* α-Al2O3 in R-3c, Y on Al's site next to interstitial O, charge +1, spin 1/2, about C1 symmetry, nucleus: Al with 6 O at 1.79 to 2.09 Å, 2.71 Å from the atom with the most spin: hybrid DFT (HSE06) (remark: the isotropic part lacks core polarization) principal ²⁷Al hyperfine value (smallest in size) -0.45 MHz, principal ²⁷Al hyperfine value (middle in size) -0.70 MHz, principal ²⁷Al hyperfine value (largest in size) 3.49 MHz
* AlN (aluminum nitride), Zn_{Al}, charge 0, spin 1/2, about C3v symmetry, nucleus: Al with 4 N at 1.89 to 1.90 Å, 2.89 Å from the atom with the most spin: hybrid DFT (HSE06) (remark: the isotropic part lacks core polarization) principal ²⁷Al hyperfine value (smallest in size) 6.12 MHz, principal ²⁷Al hyperfine value (middle in size) 6.12 MHz, principal ²⁷Al hyperfine value (largest in size) 7.31 MHz